Calculated properties

Q: What does HSE06+SOC give for conduction electrons in triclinic Ta₂LaSrO₃N₃ (P1)?
A: The 600 K Seebeck coefficient when doped to 1e+18 carriers per cubic centimeter is -572 μV K⁻¹, the 600 K Seebeck coefficient when doped to 1e+19 carriers per cubic centimeter is -375 μV K⁻¹, the 600 K Seebeck coefficient when doped to 1e+20 carriers per cubic centimeter is -193 μV K⁻¹ and the 600 K Seebeck coefficient when doped to 1e+21 carriers per cubic centimeter is -73 μV K⁻¹.

Task: estimate the DFT-r2SCAN result for tetragonal InPd₂Y₂ (P4/mbm).
Answer: superconducting energy gap 0.024 meV, superconducting London penetration depth 65 nm, superconducting coherence length 2900 nm, electronic heat capacity coefficient renormalised by electron-phonon coupling 8.5 mJ/(K² mol of formula units), N(EF) for both spins 0.52 per eV per atom and Drude plasma frequency 3.6 eV

Q: What does DFT-r2SCAN give for rhombohedral GaScO₃ (R-3)?
A: The one-dimensional r.m.s. amplitude of vibration of scandium atoms at 0 K is 0.040 Å, the one-dimensional r.m.s. amplitude of vibration of gallium atoms at 0 K is 0.036 Å and the one-dimensional r.m.s. amplitude of vibration of oxygen atoms at 0 K is 0.053 Å.

Task: estimate the r2SCAN+SOC result for holes in MgTeO3 (Pnma).
Answer: 300 K Seebeck coefficient when doped to 1e+18 carriers per cubic centimeter 709 μV K⁻¹, 300 K Seebeck coefficient when doped to 1e+19 carriers per cubic centimeter 511 μV K⁻¹, 300 K Seebeck coefficient when doped to 1e+20 carriers per cubic centimeter 313 μV K⁻¹ and 300 K Seebeck coefficient when doped to 1e+21 carriers per cubic centimeter 121 μV K⁻¹

Q: What does DFT-r2SCAN give for monoclinic PtSrBaO₃ (C2/m)?
A: The hull distance is 6 meV/atom, the cohesive energy per atom is 5.23 eV per atom, the D_calc is 7.88 g/cm³ and the E_form (SOC) is -2.225 eV per atom.

Task: estimate the r2SCAN+SOC result for conduction electrons in rhombohedral ZnMgSeS (R3m).
Answer: 900 K Seebeck coefficient when doped to 1e+18 carriers per cubic centimeter -422 μV K⁻¹, 900 K Seebeck coefficient when doped to 1e+19 carriers per cubic centimeter -231 μV K⁻¹ and 900 K Seebeck coefficient when doped to 1e+20 carriers per cubic centimeter -84 μV K⁻¹

Task: estimate the DFT-r2SCAN result for rhombohedral PdBaF₆ (R-3m).
Answer: hull distance 0.0 meV/atom, cohesive energy per atom 4.04 eV per atom and D_calc 5.13 g/cm³

Task: estimate the r2SCAN+rVV10 result for monoclinic SrH₄P₂O₄ (C2/c) (T/K = 300).
Answer: cutoff frequency for 50% of the phonon heat transport 55 cm-1 and cutoff frequency for 90% of the phonon heat transport 130 cm-1

Q: What does DFT-r2SCAN give for orthorhombic ReMg₂LiN₄ (Pmn2₁)?
A: The Li a-axis RMS displacement at 298 K is 0.114 Å, the r.m.s. amplitude of vibration of lithium parallel to the b axis at 298 K is 0.108 Å, the 298 K rms displacement ⟨u_c²⟩^(1/2) of lithium atoms is 0.119 Å, the Mg a-axis RMS displacement at 298 K is 0.077 Å, the r.m.s. amplitude of vibration of magnesium parallel to the b axis at 298 K is 0.078 Å and the 298 K rms displacement ⟨u_c²⟩^(1/2) of magnesium atoms is 0.089 Å.

Task: estimate the DFT-r2SCAN result for MgB7 (Imma).
Answer: highest phonon frequency ω_max 1035 cm-1, mean vibrational frequency 643 cm-1, Debye temperature from the mean phonon frequency 1234 K, largest phonon DOS gap 0 cm-1, zero-point energy (ZPE) 119.6 meV/atom and mass-specific isochoric heat capacity at 298 K 0.979 J g⁻¹ K⁻¹

Q: What does DFT-r2SCAN give for Zn2TeO5 (C2/c) (at 300 K)?
A: The phonon frequency at 50% of cumulative κ_lat (grain size 100 nm) is 72 cm-1 and the phonon frequency at 90% of cumulative κ_lat (grain size 100 nm) is 316 cm-1.

Task: estimate the HSE06+SOC result for Sb2Se2S (R-3m).
Answer: intrinsic a-axis conductivity normalised by the relaxation time τ at 300 K 0.014 ×10¹⁸ per Ω m s, intrinsic a-axis conductivity normalised by the relaxation time τ at 600 K 0.24 ×10¹⁸ per Ω m s, intrinsic a-axis conductivity normalised by the relaxation time τ at 900 K 0.94 ×10¹⁸ per Ω m s, intrinsic c-axis conductivity per unit relaxation time (σc/τ) at T = 300 K 0.012 ×10¹⁸ per Ω m s, intrinsic c-axis conductivity per unit relaxation time (σc/τ) at T = 600 K 0.16 ×10¹⁸ per Ω m s and intrinsic c-axis conductivity per unit relaxation time (σc/τ) at T = 900 K 0.52 ×10¹⁸ per Ω m s